With DFT-r2SCAN, we obtain for the (110) surface of Ca₂Ta₂O₇ (calcium pyrotantalate) (space group C2/m) (10.9-Å-thick slab) a valence band maximum below the vacuum level of 6.83 eV.

Calculations on Si substituting for Al in SrAl2P2 (space group P63/mmc) (1 in 12) with DFT-PBEsol (remark: doubtful) yield a total spin magnetic moment of the cell of 0.250 Bohr magnetons and a highest spin moment of any atom of 0.018 Bohr magnetons.

With DFT-r2SCAN, we obtain for the (100) surface of rubidium palladium hydride (Rb₂PdH₄) (space group P4₂/mnm) (11.6-Å-thick slab) a surface formation energy of 0.21 J/m2.

Calculations on Hf_Zn in ZnO (zinc oxide) (1/18 substitution) with DFT-r2SCAN yield a lattice parameter a of 3.280 Å, a cell parameter along the c axis of 5.274 Å, a mean dopant–neighbour distance over the 4 closest atoms of 1.967 Å and a relative change in volume per atom of 3.373 %.